Simulation summary

crystal & case & functional & shortest Re-Re distance [Å] & deformation energy of the sheet [eV] \\
\hline
one Re atom on free-standing monolayer 1H-MoS2 with Re in place of one Mo & at the transition state for passing through & r2SCAN+rVV10 & 2.41 & 6.66 \\